Calculated properties

According to PBEsol, Rh substituting for Ge in Hf3Ge2 (P4/mbm) (1 in 12) has a substitutional energy of 0.94 eV.
At the PBEsol level, the point defect Sn_Ga (site 2 of 2) in MnGa₂O₄ (#82) (on 1 of 10 sublattice sites) shows a substitutional energy of 2.16 eV.
In experiments on bulk CsAuBr3 (distorted perovskite, I4/mmm), the optical gap is 1.6 eV (optical reflectivity). At the PBEsol level, the (100) face of tetragonal CsAuBr₃ perovskite (#139) (7.6 Å thin film) shows a calculated band-gap energy of 1.43 eV.
According to r2SCAN, the (100) face of MgLa₂N₂ (#139) (9.3 Å thin film) has a work function of 2.50 eV.
At the r²SCAN+D3(BJ) level, the point defect Si_Zn in monoclinic ZnMoO₄ (on 1 of 4 sublattice sites) (remark: doubtful: differences from other cells or methods may come from unequal k-meshes, smearings or other settings) shows a maximum local spin moment of 0.501 μ_B.
According to rev-vdW-DF2, Ba₂SrPd₉ (#12) has a DOS near E_F (about ±0.4 eV) of 0.690 states/eV per atom.
According to HSE06, the (010) face of ordered Ge₀.₇₅Si₀.₂₅ (#26) (13.7 Å film with H-terminated surfaces) has a distance between the slab's top and bottom atomic planes, not counting H of 11.32 angstrom and a shortest distance between non-H atoms of 2.394 angstrom.
At the HSE06 level, the (100) face of PdGaAl (#107) (5.0 Å thin film) shows a calculated band-gap energy of 0.00 eV.
According to r2SCAN, Ag substituting for Mg in LiNbO3-type MgTiO3 (R3c) (1 in 8) has a M_tot per cell of 0.999 μ_B and a maximum local spin moment of 0.425 μ_B.
According to vdW-DF2, RuPd7Pt (Imm2) (remark: doubtful) has a DOS near E_F (about ±0.4 eV) of 1.479 states/eV per atom, a maximum local spin moment of 2.153 μ_B and an alloy formation enthalpy from the I4/mmm parent compounds RuPt₈ and RuPd₈ of -6.457 meV atom⁻¹.
According to PBEsol, the (100) face of Ti₅Pd (#65) (6.6 Å thin film) has a work function of 4.30 eV.
At the r2SCAN level, the neutral point defect C_Ge (site 3 of 3) in Si₆CGe₅ (#1) (36 atoms per supercell, pure elements as reference) shows an energy of formation of 1.16 eV.
According to PBEsol, the (010) surface of Pb3ZnSTe3 (Amm2) (11.8 Å film) has a calculated band-gap energy of 1.06 eV.
At the SOGGA level, the neutral point defect Ni_Ru (next to 1 Ni, 5 Ru and 7 Ta) in Ta₅Ru₆Ni (#71) (24 atoms per supercell, pure elements as reference) (remark: doubtful: it includes the strain energy of another functional's geometry) shows an energy of formation of 0.55 eV.
At the r2SCAN level, a (11-20) slab of MgHfAs₂ (~8 Å thick, indexed on the ordered crystal's axes) shows an E_vac − E_VBM of 4.41 eV.
At the HSE06 level, Fe substituting for Zn (site 3 of 4) in MgZn2O3 (Amm2) (1 in 8) (remark: doubtful: it includes the strain energy of another functional's geometry) shows a substitutional energy of 0.05 eV.
According to HSE03, As substituting for Se (next to 2 Cd and 4 Mg) in Mg2Cd4S3Se3 (P2/m) (1 in 6) has a calculated E_LUMO − E_HOMO of 0.000 eV.
At the r2SCAN level, the (001) face of IrCo (#62) (10.3 Å thin film) shows a surface formation energy of 2.60 J/m².
At the LDA level, the point defect Ge_As (site 1 of 2) in Al₇P₅As₂ (#160) (on 1 of 8 sublattice sites) (remark: doubtful: the moment doesn't fit the electron count, so bands are partly filled on this k-mesh) shows a M_tot per cell of 0.555 μ_B and a maximum local spin moment of 0.215 μ_B.
According to r2SCAN, the point defect Zr_Sc (site 3 of 4) in ordered Sc₀.₆₂₅In₀.₃₇₅N (#10) (on 1 of 10 sublattice sites) has an a of 6.428 angstrom, a lattice parameter b of 3.242 angstrom, a unit-cell edge length c of 9.141 angstrom, a mean dopant–neighbour distance over the 6 closest atoms of 2.240 angstrom and a relative change in mean atomic volume of 0.500 %.
According to PBEsol+DMFT, the (11-20) face of MnMoP₂ (#194) (8.0 Å thin film) has a long-time d-shell moment in the paramagnet (maximum over sites) of 1.142 μ_B, a maximum short-time (τ = 0) d-shell moment of 2.093 μ_B and a mass enhancement factor of 1.865.
At the SOGGA11 level, the point defect Pt_Mn in AgCu₂MnSe₄ (#121) (on 1 of 4 sublattice sites) shows a DOS near E_F (about ±0.4 eV) of 0.663 states/eV per atom, a spin polarization near the Fermi level of 22.20 %, a M_tot per cell of 8.089 μ_B and a maximum local spin moment of 3.474 μ_B.
At the HSE06 level, the neutral point defect Mo_Hf (site 2 of 2) in Hf₂Ta₅MoC₆ (#1) (28-atom simulation cell) shows a DOS near E_F (about ±0.4 eV) of 0.264 states/eV per atom.
At the PBEsol level, the point defect La_Zr in ZrGe₂O₆ (#15) (on 1 of 4 sublattice sites) shows a calculated largest gap near E_F of 3.798 eV and a calculated E_LUMO − E_HOMO of 0.054 eV.